Calculated properties

Fe5Zn4 [I4/mmm] / r²SCAN+DMFT at 600 K with a fixed double counting / resistivity's change with a tenth of the assumed scattering rate: 4 % / paramagnet's power factor at 600 K by DMFT: 0.2 μW/(cm K²) / paramagnet's electronic thermal conductivity at 600 K by DMFT: 11.2 W/(m K)
MnPtAl [P-62m] / r²SCAN+DMFT at 600 K with a fixed double counting / resistivity's change with a tenth of the assumed scattering rate: 3 % / paramagnet's power factor at 600 K by DMFT: 0.2 μW/(cm K²) / paramagnet's electronic thermal conductivity at 600 K by DMFT: 9.6 W/(m K)
MoMn3B4 [#6] / r²SCAN+DMFT at 600 K with a fixed double counting / resistivity's change with a tenth of the assumed scattering rate: 10 % / paramagnet's power factor at 600 K by DMFT: 0.2 μW/(cm K²) / paramagnet's electronic thermal conductivity at 600 K by DMFT: 12.9 W/(m K)
Co2MnAl [#225] / r²SCAN+DMFT at 600 K with a fixed double counting / resistivity's change with a tenth of the assumed scattering rate: 12 % / paramagnet's power factor at 600 K by DMFT: 0.3 μW/(cm K²) / paramagnet's electronic thermal conductivity at 600 K by DMFT: 7.6 W/(m K)
MnFeGe [#164] / r²SCAN+DMFT at 600 K with a fixed double counting / resistivity's change with a tenth of the assumed scattering rate: 4 % / paramagnet's power factor at 600 K by DMFT: 0.3 μW/(cm K²) / electrons' thermal conductivity at 600 K by DMFT: 8.21 W/(m K)
Fe4AlGe [#156], double counting: fixed, bands: r2scan, kelvin: 600 / r²SCAN+DMFT at 600 K with a fixed double counting / resistivity's change with a tenth of the assumed scattering rate: 9 % / paramagnet's power factor at 600 K by DMFT: 1.0 μW/(cm K²) / paramagnet's electronic thermal conductivity at 600 K by DMFT: 9.2 W/(m K)
L21 Ni2MnSi / r²SCAN+DMFT at 600 K with a fixed double counting / resistivity's change with a tenth of the assumed scattering rate: 20 % / paramagnet's power factor at 600 K by DMFT: 2.6 μW/(cm K²) / paramagnet's electronic thermal conductivity at 600 K by DMFT: 14.5 W/(m K)
LuMn6AlGe5 [#187], double counting: fixed, bands: r2scan, kelvin: 600 / r²SCAN+DMFT at 600 K with a fixed double counting / resistivity's change with a tenth of the assumed scattering rate: 3 % / paramagnet's power factor at 600 K by DMFT: 0.1 μW/(cm K²) / paramagnet's electronic thermal conductivity at 600 K by DMFT: 7.2 W/(m K)